First-principles data

Q: What does RPBE//r2SCAN+rVV10 give for the reaction H(g) → H(surface) on initially clean TiN(100) after adsorption of 2.8 H atoms per nm² (0.71 nm² cell) (remark: not checked against measurements)?
A: The cumulative average reaction energy up to this coverage, starting from zero is -1.90 eV.

Task: estimate the rev-vdW-DF2//r2SCAN+rVV10 result for the reaction O-Hf(NEtMe)3* + O3 → O-Hf(NEtMe)2(NMeCHMe-OOOH)* (oxidant's insertion; following O-H* + Hf(NEtMe)4 → O-Hf(NEtMe)3* + HNEtMe; the grafted Hf is bonded to one O and one OH of the surface) on SiO2(101) surface (α-cristobalite) bearing 4.9 OH/nm² as single silanols (1.63 nm² cell) (remark: not checked against measurements).
Answer: reaction energy relative to the separated reactants -2.07 eV